## L12 VRh3(311) slab, 4.5 Å film
HSE12s results
density of states within about 0.2 eV of the Fermi energy: 0.459 states/eV per atom

## VRh8(110) slab in I4/mmm, 11.3 Å film
DFT (r2SCAN) results
density of states within about 0.2 eV of the Fermi energy: 1.255 states/eV per atom

## TaNiSi in R-3m, (10-11) surface, 13.2 Å film
DFT (r2SCAN) results
density of states within about 0.2 eV of the Fermi energy: 0.697 states/eV per atom

## Y2Cu2Ga in Immm
hybrid DFT (HSE06) results
density of states within about 0.2 eV of the Fermi energy: 0.627 states/eV per atom

## Li2UN2 in P-3m1
LDA+SOC results
density of states within about 0.2 eV of the Fermi energy: 0.988 states/eV per atom
maximum site-projected spin moment: 0.788 μB
largest orbital moment magnitude on any atom: 1.172 μB

## Hf3Au2CuAl3 in P-62m, (10-10) surface, 17.5 Å film
DFT (r2SCAN) results
density of states within about 0.2 eV of the Fermi energy: 0.474 states/eV per atom

## BaAu2Sn2(100) slab in P4/nmm, 4.8 Å film
vdW-DF3-opt2 results
remark: doubtful
density of states within about 0.2 eV of the Fermi energy: 0.554 states/eV per atom

## VPd7 in I4/mmm
DFT (PBEsol) results
density of states within about 0.2 eV of the Fermi energy: 1.019 states/eV per atom
Voigt–Reuss–Hill shear modulus: 79.67 GPa
Young's modulus E in the Hill approximation: 212.3 GPa
elastic tensor component C11: 274.4 GPa
elastic tensor component C12: 178.8 GPa
elastic tensor component C13: 178.8 GPa

## SrNi4P2 in P42/mnm, (001) surface, 8.7 Å film
vdW-DF3-opt2 results
density of states within about 0.2 eV of the Fermi energy: 0.895 states/eV per atom

## Mg2Y3Sc(101) slab in P4/mmm, 3.5 Å film
DFT (r2SCAN) results
density of states within about 0.2 eV of the Fermi energy: 2.161 states/eV per atom

## Sr2IrO3(100) slab in Immm, 3.6 Å film
DFT (r2SCAN) results
density of states within about 0.2 eV of the Fermi energy: 0.460 states/eV per atom

## HfPdAs in P-62m, (10-10) surface, 17.2 Å film
hybrid DFT (HSE06) results
density of states within about 0.2 eV of the Fermi energy: 0.466 states/eV per atom

## Zr2AgIn(110) slab in P4/mmm, 6.6 Å film
DFT (r2SCAN) results
density of states within about 0.2 eV of the Fermi energy: 0.894 states/eV per atom

## CaYIr2Ga(100) slab in Imm2, 10.1 Å film
HSEsol results
density of states within about 0.2 eV of the Fermi energy: 0.357 states/eV per atom

## RuRhZnSn(110) slab in F-43m, 8.7 Å film
SOGGA results
remark: doubtful
density of states within about 0.2 eV of the Fermi energy: 0.678 states/eV per atom

## HfCo4As2(100) slab in P42/mnm, 10.4 Å film
DFT (r2SCAN) results
density of states within about 0.2 eV of the Fermi energy: 0.518 states/eV per atom
spin polarisation near the Fermi level: -32.05 %
maximum site-projected spin moment: 2.062 μB

## Ca3Pd2Au(010) slab in Cmmm, 7.4 Å film
r2SCAN+SOC results
density of states within about 0.2 eV of the Fermi energy: 0.426 states/eV per atom

## Hf2RuZn in P4/mmm
DFT (r2SCAN) results
density of states within about 0.2 eV of the Fermi energy: 0.319 states/eV per atom

## RuFe2Al3(110) slab in P4/mmm, 6.2 Å film
HISS results
remark: doubtful: the cells may be in different spin or electronic states, so their differences needn't come from the stated change
density of states within about 0.2 eV of the Fermi energy: 0.216 states/eV per atom
spin polarisation near the Fermi level: 42.21 %
maximum site-projected spin moment: 2.651 μB

## SrCuZn3 in Cmcm, (100) surface, 12.0 Å film
optPBE-vdW results
density of states within about 0.2 eV of the Fermi energy: 0.634 states/eV per atom

## MnCoGe in P63/mmc, (10-10) surface, 7.0 Å film
HISS results
remark: doubtful: the cells may be in different spin or electronic states, so their differences needn't come from the stated change
density of states within about 0.2 eV of the Fermi energy: 0.233 states/eV per atom
spin polarisation near the Fermi level: -0.18 %
maximum site-projected spin moment: 4.024 μB

## Zr3Ag5(110) slab in P4/mmm, 7.1 Å film
hybrid DFT (HSE06) results
density of states within about 0.2 eV of the Fermi energy: 0.458 states/eV per atom

## In6Sn(10-10) slab in R-3, 8.1 Å film
DFT (r2SCAN) results
remark: doubtful
density of states within about 0.2 eV of the Fermi energy: 0.357 states/eV per atom

## EuGa(001) slab in C2/m, 10.5 Å film
DFT (PBEsol) results
remark: doubtful
density of states within about 0.2 eV of the Fermi energy: 1.448 states/eV per atom

## ZrNbRu2 in Fm-3m, (110) surface, 9.0 Å film
DFT (r2SCAN) results
remark: doubtful
density of states within about 0.2 eV of the Fermi energy: 0.564 states/eV per atom

## TiRhPtAu(100) slab in I-4m2, 9.9 Å film
r2SCAN+SOC results
density of states within about 0.2 eV of the Fermi energy: 0.660 states/eV per atom

## Pt2Cu3 in P42/m
DFT (r2SCAN) results
density of states within about 0.2 eV of the Fermi energy: 0.523 states/eV per atom

## Nb6CP2 in C2/m
hybrid DFT (HSE06) results
density of states within about 0.2 eV of the Fermi energy: 0.346 states/eV per atom

## YGeBi(001) slab in Cmcm, 10.4 Å film
DFT (r2SCAN) results
density of states within about 0.2 eV of the Fermi energy: 0.432 states/eV per atom

## HfZr4C4(001) slab in I4/m, 9.3 Å film
r2SCAN+SOC results
remark: doubtful
density of states within about 0.2 eV of the Fermi energy: 0.326 states/eV per atom

## V2WSi2, (100) film, about 10 Å thick (on the ordered crystal's own axes), with Mo for the outermost V
rev-vdW-DF2 results
density of states within about 0.2 eV of the Fermi energy: 0.661 states/eV per atom

## Hf3SnSe6Te2 in Cm, sheet, 2 layers
BEEF-vdW results
density of states within about 0.2 eV of the Fermi energy: 0.184 states/eV per atom